{"compound": "Bi₃GaO₆", "space_group": "Cmc2₁", "system": "(110)-oriented surface", "method": "the study of adsorption in HSE06+D4 (starting from r2SCAN's structures)", "adsorption energy E_ads of OH calculated using HSE06 with the D4 dispersion correction [eV]": 1.334}
{"compound": "CuCd₁₆Zn₁₆Te₃₂", "space_group": "I4̄m2", "system": "spin polarization neglected", "method": "r2SCAN+rVV10", "average volume per atom [Å³/atom]": 31.0}
{"compound": "kotulskite (PdTe)", "space_group": "P63/mmc", "method": "r2SCAN+rVV10", "crystal density [g/cm³]": 9.04, "energy above the lowest-energy combination of other phases [meV per atom]": 15, "E_coh [eV atom⁻¹]": 3.81, "Fermi-level density of states [per eV per atom]": 0.52, "lab value": "density 9.18 g/cm³ (kotulskite, nickeline type), cohesive energy 626 kJ/mol (heats of formation)"}
{"compound": "Bi₇Ta₃O₁₈", "space_group": "P1", "method": "HSE06", "magnetic moment [Bohr magnetons per atom]": 0.00}
{"compound": "CsIO₃", "space_group": "R3m", "method": "r2SCAN", "crystal density [g/cm³]": 4.96, "energy above the lowest-energy combination of other phases [meV per atom]": -84, "E_coh [eV atom⁻¹]": 3.11, "lab value": "CsIO3 (phase not stated): density 4.85 g/cm³ (298 K)"}
{"compound": "Ca2HgZnTe4", "space_group": "I-42m", "method": "DD-r2SCANH with spin-orbit coupling", "computed band gap [eV]": 1.84}
{"compound": "Th5Pb4", "space_group": "P63/mcm", "system": "(10-10) surface", "method": "r2SCAN", "workfunction [eV]": 3.87}
{"compound": "TiIrPt₂", "space_group": "P4/mmm", "method": "r2SCAN with the RPA's correction", "average vacancy-set energy with RPA correction [eV]": 2.06}
{"compound": "CrGeO2", "space_group": "R-3m", "method": "r2SCAN", "shear modulus μ [GPa]": 73, "tensile modulus [GPa]": 189}
{"compound": "Mg₃ZnTe₄", "space_group": "Pmm2", "method": "r2SCAN+rVV10", "magnetic moment [Bohr magnetons per atom]": 0.00}
{"compound": "YCoIn5", "space_group": "P4/mmm", "system": "(001) surface", "method": "r2SCAN", "H₂O adsorption energy ΔE_ads in the molecular state from r2SCAN [eV]": -0.92}
{"compound": "TiSb2", "space_group": "I4/mcm", "system": "(312) surface", "method": "r2SCAN+rVV10", "workfunction [eV]": 4.58}